Ti2Nb2Mo5 (Immm) was studied in PET-MAD-S 1.6 (machine-learned potential), where its transverse speed of sound in a polycrystal equals 2.522 km/s and its elastic Debye temperature equals 332.0 K.

LaRh2SiP (I4mm) was studied in DFT (r2SCAN), where its volume equals 17.0 Å³/atom.

Within SG4, the (001) surface of ScRhAs (Pnma) (7.5 Å film) is found to have a density of states within about 0.2 eV of the Fermi level of 0.722 states/eV per atom.

Within DFT (PBEsol), Sb substituting for S in Fr2MgS2 (Ibam) (1 in 12) is found to have a net spin moment of the cell of 1 μB and a largest spin moment on one atom of 0.385 μB.